Simulation summary

We ran LAK ΔSCF on r2SCAN geometries on an In atom (with a share of the trapped electrons; neighbours O at 2.13, 2.29 and 2.50 Å; nearest metal Zn at 3.02 Å; 3.78 Å from the defect) at interstitial H (charge -1; as a hydroxyl; nearest metals Zn at 2.5 Å, In at 2.7 Å, In at 2.9 Å, Zn at 3.0 Å and In at 3.4 Å) in underdense amorphous InGaZnO4 of density 5.24 g/cm³ (remark: not checked against measurements; a learned potential made the glass; the structure isn't a minimum in HSE06; it may ionize in a larger cell; metals trap two of the electrons, and in HSE06 such forms are almost never as stable as charge +1; without the cell's charged background, about 0.2 eV higher per unit of positive charge) and found that its In 3d core-level shift (CLS) from the mean In binding energy in the pristine film is -1.21 eV.